With a calculation of effective masses (r²SCAN on HSE06+D3's structure, without spin-orbit coupling), we obtain for GeIBr (P-3m1) an abs(Ev↑ − Ev↓) of 0.00 eV.